optB86b-vdW gives a van der Waals stack of 5 WSe2 sheets in the order AbA, BaB, AcA, BaB, AbA (registry given bottom first, anions in caps) (remark: not checked against measurements) a difference in mean electrostatic potential at the atomic sites (layer 2 minus layer 1, counted from the bottom) of 8.2 mV, a difference in mean electrostatic potential at the atomic sites (layer 3 minus layer 2, counted from the bottom) of -48.0 mV, a difference in mean electrostatic potential at the atomic sites (layer 4 minus layer 3, counted from the bottom) of 48.0 mV and a difference in mean electrostatic potential at the atomic sites (layer 5 minus layer 4, counted from the bottom) of -8.2 mV.

rev-vdW-DF2 with spin-orbit coupling gives a 5-layer stack of WS2 in AbA CaC BcB CbC BaB stacking (registry given bottom first, anions in caps) (remark: not checked against measurements) a difference in mean electrostatic potential at the atomic sites (layer 2 minus layer 1, counted from the bottom) of 68.5 mV, a difference in mean electrostatic potential at the atomic sites (layer 3 minus layer 2, counted from the bottom) of 60.1 mV, a difference in mean electrostatic potential at the atomic sites (layer 4 minus layer 3, counted from the bottom) of -0.1 mV and a difference in mean electrostatic potential at the atomic sites (layer 5 minus layer 4, counted from the bottom) of -67.7 mV.

r2SCAN+rVV10 gives 4L MoS2 (AbA/BcB/CbC/BaB) (registry given bottom first, anions in caps) (remark: not checked against measurements) a difference in mean electrostatic potential at the atomic sites (layer 2 minus layer 1, counted from the bottom) of -47.2 mV, an upward e⁻ transfer (layer 1 → layer 2) of 1.69 ×10¹² cm⁻², a difference in mean electrostatic potential at the atomic sites (layer 3 minus layer 2, counted from the bottom) of -0.9 mV, an upward e⁻ transfer (layer 2 → layer 3) of -0.05 ×10¹² cm⁻², a difference in mean electrostatic potential at the atomic sites (layer 4 minus layer 3, counted from the bottom) of -61.7 mV and an upward e⁻ transfer (layer 3 → layer 4) of 1.79 ×10¹² cm⁻².